1. SiN2 in Pa-3: r2SCAN formation energy -0.63 eV per atom
2. PtTe$_2$ in P$\bar{3}$m1, #164: vdW-DF-cx theoretical density 10.18 g/cm³, electronic density of states at the Fermi level N(E$_F$) 0.46 per eV per atom [experimental value: density 9.8 g/cm³ (CdI2 type, single crystal, slightly Pt-deficient, trace S, hydrostatic weighing)]
3. CsCl-type CsF: r2SCAN theoretical density 5.25 g/cm³, energy relative to competing phases 72 meV per atom, cohesive energy per atom 3.56 eV per atom [experimental value: CsF (Fm-3m): density 4.6 g/cm³, cohesive energy 711 kJ/mol (heats of formation)]
4. PtSnO$_4$ in P2/m, #10, temperature: 300, grain: 20: Boltzmann equation in PET-MAD, on a structure that the potential relaxed and DFT didn't coherence (tunnelling) conductivity normalised to total κ$_L$ at room temperature (BTE, MLIP force constants) 1 %, τ$_{4ph}$⁻¹/τ$_{tot}$⁻¹ for heat-carrying phonons at room temperature (machine-learned potential, Boltzmann equation) 15 %, cutoff MFP giving half of the total lattice thermal conductivity at room temperature by the BTE with a machine-learned force field 43.4 nm, mean LTC in 20 nm grains at room temperature from Boltzmann transport calculations using a machine-learned force field 9.15 W m⁻¹ K⁻¹
5. Y3In3SnTe7 in R3: r2SCAN theoretical density 5.71 g/cm³, energy relative to competing phases 82 meV per atom, cohesive energy per atom 3.76 eV per atom
6. CaIr$_2$Si$_2$ in I4/mmm, #139: r2SCAN+rVV10 net magnetic moment μ 0.00 Bohr magnetons per atom
7. TaBe2 in Fd-3m: r2SCAN net magnetic moment μ 0.00 Bohr magnetons per atom
8. Al$_2$CF$_2$ in P3m1, #156: r2SCAN+D4 volume per atom 10.6 Å³/atom